Simulation summary

We ran hybrid DFT (HSE06) on Al6CsGe2RbSb4 (Pmn21) and found that its calculated band gap Eg is 1.25 eV.
When InSb5Sn4 (R3m) is calculated with r2SCAN+rVV10, the D_calc is 6.86 g/cm3, the energy relative to competing phases is 47 meV atom⁻¹, the cohesive energy Ec is 3.05 eV atom⁻¹ and the DOS(EF) is 0.37 per eV per atom.